Simulation summary

compound & symmetry & system & method & remark & result \\
\hline
PbBi2ZrO6 & R3 & - & HSE06 & without LO-TO splitting & highest Γ-point phonon frequency 619 cm⁻¹ \\
BaCrF$_{6}$ & R$\bar{3}$m & at 8 gigapascals & r2SCAN & - & net magnetization 0.2 μ_B/atom \\
LuSc3N4 & P-43m & - & PBEsol & - & volume per atom 15 Å3/atom \\
SrAl$_{2}$S$_{2}$Se$_{2}$ & Cccm & - & PET-MAD-S 1.6+D3(BJ) (machine-learned potential) & - & E$_{form}$ -1.6 eV/atom \\
Au2Ca2BiSb & P-4m2 & - & PET-MAD-S 1.6 (machine-learned potential) & - & highest Gamma-point phonon wavenumber of the calculated cell 203.0 cm⁻¹; ΔH$_{mix}$ relative to AuCaBi (F$\bar{4}$3m) and AuCaSb (F$\bar{4}$3m) 1.455 meV atom⁻¹ \\
Zn$_{4}$SeS$_{2}$Te & Cm & +2.4% uniaxial deformation along [100] & PBEsol & - & lowest optical phonon frequency at Γ (imaginary shown as negative) 49.33 cm⁻¹ \\
HgZn$_{7}$Te$_{8}$ & P3m1 & - & Stillinger-Weber (force field) & - & lowest optical phonon frequency at Γ (imaginary shown as negative) 18.86 cm⁻¹ \\
HfMo$_{2}$VC$_{4}$ & I4/mmm & - & TM & - & mean density of states in a window of roughly ±0.2 eV centred on E$_{F}$ 0.530 states/eV per atom \\